Within r2SCAN+rVV10, GaGeIO6 (P312) is found to have an atomic volume of 12 Å3/atom.
TiPd4 (I4/m, tetragonal) (on the lattice of CrPd4) was studied in r2SCAN (remark: without LO-TO splitting), where its highest optical phonon frequency at Γ equals 198 cm⁻¹.
Within HSE06, TiAl3-type VPt3 is found to have a lowest optical phonon frequency at Γ (imaginary shown as negative) of 88.48 cm⁻¹.
MoAgNi2 (Pmm2, orthorhombic) was studied in r2SCAN, where its D(E) averaged from about 0.2 eV below to about 0.2 eV above EF equals 1.041 states/eV per atom, its mean Fermi velocity ⟨vF⟩ equals 2.617 10⁵ m/s, its directionally averaged bare plasma frequency equals 4.449 eV and its direction-averaged ρλ equals 8.483 10⁻¹⁶ Ω m².
rutile SnO2 (P42/mnm) was studied in B1WC, where its calculated energy band gap equals 2.5 eV. In the lab, it shows a band gap of 3.6 eV (rutile, single crystal).
Within AM05, greenockite (cadmium sulfide) (remark: doubtful) is found to have a static k value of 10. Experiment gives it a static permittivity of 10 (hexagonal, at 1 MHz).
TiCoAgCu (P4mm) (at 2 GPa) was studied in r2SCAN, where its D(E) averaged from about 0.2 eV below to about 0.2 eV above EF equals 0.853 states/eV per atom, its mean Fermi velocity ⟨vF⟩ equals 2.420 10⁵ m/s, its directionally averaged bare plasma frequency equals 3.773 eV, its intraband plasma frequency ωp (E ∥ ab) equals 3.942 eV, its c-axis Drude plasma frequency equals 3.412 eV and its direction-averaged ρλ equals 10.91 10⁻¹⁶ Ω m².
Zr2N2Se (P63/mmc) (+1% biaxial strain in the (0001) plane) was studied in HSE06, where its strain along the (0001) plane normal equals -0.706 %.